MgTi$_2$Sn (P4/mmm, #123), Pb$_{\mathrm{Mg}}$ defect, x_Pb = 12.5% by r2SCAN-L => density of states within about 0.4 eV of the Fermi level 0.945 states/eV per atom
Mn$_4$CuAl$_5$ (P4/mmm, #123), Al$_{\mathrm{Mn}}^{0}$ defect (site 2 of 2), simulation box of 40 atoms by r²SCAN => density of states within about 0.4 eV of the Fermi level 0.442 states/eV per atom, spin polarisation near the Fermi level -23.94 %, net spin moment of the cell 40.55 μB, largest spin moment on one atom 3.061 μB
ZrTi2PdO (I4/mcm), Cl substituting for O, 1 in 6 by HSE06 => density of states within about 0.4 eV of the Fermi level 0.575 states/eV per atom
Ta$_5$MoPt$_{10}$ (Immm, #71) by r²SCAN => density of states within about 0.4 eV of the Fermi level 0.569 states/eV per atom, energy of mixing from Mo3Pt5 and Ta3Pt5 in the Cmmm structure -60.33 meV/atom
face-centered cubic Pd, Ge$_{\mathrm{Pd}}$ defect, substituted fraction x = 1/27 by HSE06 => density of states within about 0.4 eV of the Fermi level 1.165 states/eV per atom
ThSi2-type YSi$_2$ (I4$_1$/amd, #141), K$_{\mathrm{Y}}$ defect, x_K = 10% by r2SCAN-L => density of states within about 0.4 eV of the Fermi level 0.448 states/eV per atom
Mg6LaCu2 (P4/mmm), neutral Mg vacancy (site 3 of 3), 72-atom cell by PBEsol => density of states within about 0.4 eV of the Fermi level 0.571 states/eV per atom
TiMo$_5$IrAg (Pmm2, #25), V$_{\mathrm{Mo}}^{0}$ defect (site 1 of 3), simulation box of 32 atoms by PBEsol => density of states within about 0.4 eV of the Fermi level 0.993 states/eV per atom
Mo$_2$Se$_3$Te (Pm, #6), Se$_{\mathrm{Te}}^{0}$ defect, simulation box of 24 atoms by r²SCAN => density of states within about 0.4 eV of the Fermi level 0.257 states/eV per atom
RhPtNiGa (F$\bar{4}$3m, #216), Ru$_{\mathrm{Pt}}$ defect, substituted fraction x = 1/8 by PBEsol => density of states within about 0.4 eV of the Fermi level 1.112 states/eV per atom, spin polarisation near the Fermi level -38.56 %, net spin moment of the cell 8.82 μB, largest spin moment on one atom 0.835 μB
hR24-WB$_3$, C$_{\mathrm{B}}$ defect, substituted fraction x = 1/24 by HSE06 => density of states within about 0.4 eV of the Fermi level 0.099 states/eV per atom
CaY2HfAs4 (P2/m), neutral Y vacancy (site 1 of 2), 32-atom cell by HSE06 => density of states within about 0.4 eV of the Fermi level 0.235 states/eV per atom
V$_2$GaC (P6$_3$/mmc, #194), Hg$_{\mathrm{Ga}}$ defect, substituted fraction x = 1/8 by r²SCAN => density of states within about 0.4 eV of the Fermi level 0.576 states/eV per atom
CaMg$_4$Rh (Pmma, #51), Ca$_{\mathrm{Rh}}^{0}$ defect, simulation box of 48 atoms by HSE06 => density of states within about 0.4 eV of the Fermi level 0.459 states/eV per atom
orthorhombic MnAl$_6$, Au$_{\mathrm{Mn}}$ defect, substituted fraction x = 1/4 by AM05 => density of states within about 0.4 eV of the Fermi level 0.344 states/eV per atom
RhAgF6 (R-3), Cu substituting for Ag, 1 in 4 by vdW-DF2 => density of states within about 0.4 eV of the Fermi level 0.726 states/eV per atom, spin polarisation near the Fermi level -29.17 %, net spin moment of the cell 5.358 μB, largest spin moment on one atom 0.765 μB
Ti$_4$VCrN$_6$ (C2/m, #12), N$_{\mathrm{i}}^{0}$ defect, simulation box of 24 atoms by PBEsol => density of states within about 0.4 eV of the Fermi level 0.452 states/eV per atom, net spin moment of the cell 0.000 μB, largest spin moment on one atom 0.000 μB
HfZrAu$_2$ (P4mm, #99), O$_{\mathrm{i}}^{0}$ defect, simulation box of 32 atoms by PBEsol => density of states within about 0.4 eV of the Fermi level 0.484 states/eV per atom
TaRe$_3$S$_4$Te$_4$ (R3m, #160), As$_{\mathrm{Te}}$ defect (next to 3 Re), substituted fraction x = 1/16 by PBEsol => density of states within about 0.4 eV of the Fermi level 0.413 states/eV per atom
CoPd$_5$ (R32, #155), Mn$_{\mathrm{Co}}$ defect, substituted fraction x = 1/4 by PBEsol => density of states within about 0.4 eV of the Fermi level 1.363 states/eV per atom, spin polarisation near the Fermi level -35.97 %, net spin moment of the cell 16.86 μB, largest spin moment on one atom 3.939 μB
TiPtSTe$_3$ (P3m1, #156), V$_{\mathrm{Te}}^{0}$ defect (site 2 of 3), simulation box of 24 atoms by r2SCAN+D3(BJ) => density of states within about 0.4 eV of the Fermi level 0.573 states/eV per atom, spin polarisation near the Fermi level 20.90 %, net spin moment of the cell 0.558 μB, largest spin moment on one atom 0.324 μB
La$_2$Zn$_4$GaAl$_3$ (C222, #21), Hf$_{\mathrm{La}}$ defect, substituted fraction x = 1/6 by vdW-DF3-opt2 => density of states within about 0.4 eV of the Fermi level 0.294 states/eV per atom
CoV (P6$_3$/mmc, #194) by r²SCAN => density of states within about 0.4 eV of the Fermi level 1.016 states/eV per atom, spin polarisation near the Fermi level -2.66 %, largest spin moment on one atom 0.885 μB
Sc$_6$InGa (P4/mmm, #123), Si$_{\mathrm{Ga}}$ defect, substituted fraction x = 1/4 by LDA => density of states within about 0.4 eV of the Fermi level 1.379 states/eV per atom